crystal & space group & case & method & result \\
\hline
Cu2AlSn & P-6m2 & neutral Al vacancy, 32-atom cell & LDA & near-Fermi-level density of states (DOS, window half-width ≈ 0.4 eV) 0.378 states/eV per atom \\
Sn4PbSeTe4 & #139 & - & PET-OMat-S (machine-learned potential) & formation enthalpy -0.3 eV per atom \\